Computed values

Q: What does optB88-vdW give for ZrRhPtPd (space group Pmmm, No. 47)?
A: The enthalpy of formation is -0.91 eV/atom.

Task: estimate the r2SCAN+SOC result for Sr2MgAu (space group Amm2, No. 38).
Answer: enthalpy of formation -0.43 eV/atom